Simulation summary

Crystal, Symmetry, System, Method, Remark, Result
BiO2SbSe2, "Cmmm, No. 65", -, PBE, -, density 6.656 g/cm³; mean distance to the nearest neighbour 2.369 Å; lattice constant a 7.453 Å; lattice constant b 10.81 Å; lattice constant c 3.224 Å; mean distance from the Sb site to its 4 nearest neighbours 2.120 Å
V2N, P-3m1, on the lattice of Ta2N, LDA, -, lowest optical phonon at the zone centre (negative if imaginary) 203.8 cm⁻¹
Al2Ga2InP5, "R3m, No. 160", (11-20)-plane biaxial strain: +3%, PBEsol, -, strain normal to the (11-20) plane -1.638 %
Fe3TlSe3, P63/m, -, r2SCAN, -, density of states within about 0.4 eV of the Fermi level 0.668 states/eV per atom; spin polarisation near the Fermi level 1.21 %; largest spin moment on one atom 2.471 μB
Ga2AlAs3, P3m1, on the lattice of Ga2AlP3, PBEsol, -, calculated band gap 1.29 eV
BaZrPb2Se7, Imma, -, PBEsol, -, volume 30.2 Å³/atom
Ba2O6TiZr, "P4mm, No. 99", -2% [100] uniaxial strain, LDA, without LO-TO splitting, highest zone-center phonon 799 cm-1
Ge5Si4Sn, "Imm2, No. 44", -, r2SCAN, -, formation energy 0.04 eV/atom